Computed values

Crystal, Space group, Case, Method, Remark, Result
AuAl2, Fm-3m, "Nb on Au's site, rich limits set by the pure elements or spontaneous vacancies, ignoring other compounds", DFT (r2SCAN), not checked against measurements, "Nb impurity formation energy in the Au-rich limit, referenced to bulk Nb 3.94 eV; Nb impurity formation energy in the Al-rich limit, referenced to bulk Nb 2.48 eV"
Ti2CN, I41/amd, "interstitial Au atom (Au(i)), ordered alloy", RPBE on r2SCAN geometries, not checked against measurements; it pushes an atom of C off its site, solution energy of Au relative to bulk Au 9.75 eV
dinickel silicide (Ni2Si), Pnma, "substitutional Re impurity at the Ni site (ReNi), lowest-energy inequivalent site, rich limits bounded by the elemental phases or spontaneous vacancy formation, competing compounds not considered", RPBE on r2SCAN geometries, not checked against measurements, "Re impurity formation energy in the Ni-rich limit, referenced to bulk Re 0.95 eV; Re impurity formation energy in the Si-rich limit, referenced to bulk Re 0.18 eV"
RuTi intermetallic, Pm-3m, "oxygen trapped by the titanium vacancy, O coordinated by 1 Ru and 4 Ti, one Ru displaced from its own site onto the Ti sublattice, vacancy formation energy included, O supplied by H2O with H2 released, removed Ti referenced to elemental Ti", r2SCAN+rVV10 on rescaled r2SCAN geometries, not checked against measurements, solution energy without ZPE correction 3.53 eV; energy of solution corrected for zero-point vibrations using r2SCAN frequencies 3.31 eV
hafnium(IV) carbide (HfC), Fm-3m, "substitutional In impurity at the Hf site (InHf), rich limits from the elemental reference phases or the onset of spontaneous vacancy formation, neglecting secondary compound phases", PBEsol on r2SCAN geometries, not checked against measurements, "In impurity formation energy in the Hf-rich limit, referenced to bulk In 5.58 eV; In impurity formation energy in the C-rich limit, referenced to bulk In 4.36 eV"
additional Au atom in organosilicate glass (SiCOH) with a 25% fraction of CH2 bridging groups, -, "q = +1, EF = Eg/2 above the VBM, average of the lowest-energy sites of all cells", DD-PBE0 on r2SCAN geometries, not checked against measurements; the glass is a bond-switching model; this method may prefer other sites, solution energy relative to a free Au atom 0.24 eV
an extra Co atom in amorphous Ta2O5, -, "charge +1, Fermi level at mid-gap, mean over cells' lowest sites", DFT (r2SCAN), not checked against measurements; a learned potential made the glass, solution energy referenced to bulk Co 0.16 eV; solution energy relative to a free Co atom -4.47 eV
Mo3Al intermetallic, Pm-3n, "substitutional Ge impurity at the Al site (GeAl), rich limits from the elemental reference phases or the onset of spontaneous vacancy formation, neglecting secondary compound phases", DFT (r2SCAN), not checked against measurements, "Ge impurity formation energy in the Mo-rich limit, referenced to bulk Ge -0.72 eV; Ge impurity formation energy in the Al-rich limit, referenced to bulk Ge 0.31 eV"
niobium(III) nitride (NbN), P-6m2, interstitial Mn atom (Mn(i)), PBEsol on r2SCAN geometries, not checked against measurements, solution energy of Mn relative to bulk Mn 6.74 eV
titanium monosilicide (TiSi), Pnma, "substitutional vanadium impurity at the Si site, rich limits from the elemental reference phases or the onset of spontaneous vacancy formation, neglecting secondary compound phases", optB86b-vdW on r2SCAN geometries, not checked against measurements, "V impurity formation energy in the Ti-rich limit, referenced to bulk V 0.98 eV; V impurity formation energy in the Si-rich limit, referenced to bulk V 2.52 eV"
amorphous MgAl2O4, -, "one Kr atom, at one cell's lowest site, centred 1.63 Å from the nearest atom of the undisturbed glass, closest contact Kr to O 2.63 Å", rev-vdW-DF2 on r2SCAN+rVV10 geometries, not checked against measurements; a learned potential made the glass; bonds of the glass change, "E_sol (vs. free gas, < 0 if bound) 2.90 eV"
tantalum(III) nitride (TaN), P-62m, interstitial Na atom (Na(i)), RPBE on r2SCAN geometries, not checked against measurements; may not be converged with the cell's size, solution energy of Na relative to bulk Na 9.69 eV
tantalum nitride (Ta4N3), I4/mmm, "interstitial Ge atom (Ge(i)), vacancy-ordered B1 superstructure", PBEsol on r2SCAN geometries, not checked against measurements, solution energy of Ge relative to bulk Ge 4.21 eV
ZrC, Fm-3m, K on Zr's site, RPBE on r2SCAN geometries, not checked against measurements, solution energy of K relative to bulk K and bulk Zr 9.52 eV
additional cesium atom in the amorphous La2O3 matrix, -, "q = +1, EF = Eg/2 above the VBM, average of the lowest-energy sites of all cells", r2SCAN+rVV10 on r2SCAN geometries, not checked against measurements; a learned potential made the glass; the glass settled further in some cells, solution energy referenced to bulk Cs -0.95 eV; solution energy relative to a free Cs atom -1.71 eV
IrAl intermetallic, Pm-3m, substitutional Rh impurity at the Ir site (RhIr), RPBE on r2SCAN geometries, not checked against measurements, solution energy of Rh relative to bulk Rh and bulk Ir -0.31 eV
amorphous GeS2, -, "one CO molecule, at one cell's lowest site, centred 3.59 Å from the nearest atom of the undisturbed glass, closest contact O to S 3.32 Å", r2SCAN+rVV10, not checked against measurements; a learned potential made the glass, "E_sol (vs. free gas, < 0 if bound) -0.28 eV; ZPE correction to the solution energy 0.02 eV"
Mo2C, Pbcn, Mg on Mo's site, optB86b-vdW on r2SCAN geometries, not checked against measurements, solution energy of Mg relative to bulk Mg and bulk Mo 0.75 eV
added nickel atom in amorphous SiO2 of low density, -, "q = -1, EF = Eg/2 above the VBM, average of the lowest-energy sites of all cells", PBEsol on r2SCAN geometries, not checked against measurements; the glass is a bond-switching model, solution energy referenced to bulk Ni 5.03 eV; solution energy relative to a free Ni atom -0.43 eV
additional platinum atom in the amorphous Ru50Ti50 matrix, -, "relaxed from the largest voids, site-averaged", PBEsol on r2SCAN geometries, not checked against measurements; a learned potential made the glass; the glass settled further at some sites, solution energy referenced to bulk Pt -0.95 eV
IrSi, Pnma, Rh on Si's site, DFT (r2SCAN), not checked against measurements, solution energy of Rh relative to bulk Rh and bulk Si 3.18 eV
moly disilicide (MoSi2), I4/mmm, interstitial vanadium atom, DFT (r2SCAN), not checked against measurements; may not be converged with the cell's size, solution energy of V relative to bulk V 5.89 eV
vanadium aluminium carbide (V2AlC), P63/mmc, substitutional Mg impurity at the Al site (Mg(Al)), optB86b-vdW on r2SCAN geometries, not checked against measurements, solution energy of Mg relative to bulk Mg and bulk Al 1.13 eV
titanium disilicide (TiSi2), Cmcm, "substitutional Ca impurity at the Si site (CaSi), lowest-energy inequivalent site, rich limits bounded by the elemental phases or spontaneous vacancy formation, competing compounds not considered", DFT (r2SCAN), not checked against measurements, "Ca impurity formation energy in the Ti-rich limit, referenced to bulk Ca 1.98 eV; Ca impurity formation energy in the Si-rich limit, referenced to bulk Ca 2.68 eV"